First-principles data

Task: estimate the r²SCAN result for an ordered alloy with Sc substituting for 1 of 4 Ga atoms in GaN (gallium nitride) (P63mc, #186) (wurtzite, charge-neutral Ga3ScN4 cell, space group P3m1, Sc occupying entire (0001) planes, (10-10)[-12-10] shear with all other stress components relaxed) (remark: a metastable form, as the cell has a lower one with no load).
Answer: length of the most stretched Ga–N bond at 0% shear strain 1.982 Å, length of the most stretched Ga–N bond at 1.4% shear strain 1.986 Å, length of the most stretched Ga–N bond at 3.5% shear strain 1.992 Å, length of the most stretched Ga–N bond at 7% shear strain 2.003 Å, length of the most stretched Ga–N bond at 10.5% shear strain 2.015 Å and length of the most stretched Ga–N bond at 14% shear strain 2.026 Å